Computed values

Ir substituting for Pt in fluorite-type PtAl2 (Fm-3m) (1 in 8) was studied in r²SCAN, where its electronic density of states near the Fermi level (within about 0.4 eV) equals 0.386 states/eV per atom.
As substituting for Ge in ScGe (Cmcm) (12.5% As) was studied in r²SCAN, where its electronic density of states near the Fermi level (within about 0.4 eV) equals 0.444 states/eV per atom.